Calculated properties

r2SCAN+rVV10 run on PdIn₆Sb₂ (#189) finished: plasma frequency ω_p = 4.94 eV, square root of the mean-square Fermi velocity = 8.14 ×10⁵ m/s, ρ_0λ product = 17.3 ×10⁻¹⁶ Ω m², minimum unscreened plasma frequency = 4.71 eV, largest intraband plasma frequency = 5.05 eV, ρλ product along the best axis = 16.9 ×10⁻¹⁶ Ω m²
r2SCAN+rVV10 run on C₁₂H₁₂Cl₂N₂Pt (#15) finished: DOS effective mass m_d* of the conduction band = 6.3 m₀, effective density of states in the conduction band at 300 K = 4e+20 cm⁻³, energy separation between the two lowest conduction bands = 0.04 eV, hole effective mass m_h* = 18 m₀, hole DOS effective mass = 13 m₀, effective density of states in the valence band at 300 K = 1.2e+21 cm⁻³
r²SCAN run on FeRhIr₂ (#123) finished: avg. Bader vol. (Fe) = 9.4 Å^3, avg. Bader vol. (Rh) = 13.1 Å^3, avg. Bader vol. (Ir) = 15.9 Å^3
r²SCAN run on NiAuAs₄ (#14) finished: formation energy from the elements = -0.13 eV atom⁻¹
r2SCAN+rVV10 run on K₂PtTe₂ (#71) finished: electric field gradient V_zz at K = 1.01 ×10²¹ V/m², asymmetry parameter η of the K EFG tensor = 0.81, K quadrupolar coupling constant C_Q (absolute value) = 1.48 MHz, position of the highest-frequency peak in the potassium NQR spectrum = 0.817 MHz, electric field gradient V_zz at Te = -32.8 ×10²¹ V/m², asymmetry parameter η of the Te EFG tensor = 0.29
r2SCAN+U run on GaCrIrO₆ (#102) finished: electric field gradient V_zz at Ga = 3.45 ×10²¹ V/m², asymmetry parameter η of the Ga EFG tensor = 0.25, Ga quadrupolar coupling constant C_Q (absolute value) = 14.3 MHz, position of the highest-frequency peak in the gallium NQR spectrum = 7.22 MHz, electric field gradient V_zz at Cr = -2.83 ×10²¹ V/m², asymmetry parameter η of the Cr EFG tensor = 0.80
r2SCAN+rVV10 run on YRhBi₂ (#139) finished: spectral extent of optical hyperbolicity = 0.00 eV, interband ε_2 averaged over 800–2500 nm = 41
r²SCAN run on TiPt₁₂Sn₃ (#123) finished: formation energy from the elements = -0.53 eV atom⁻¹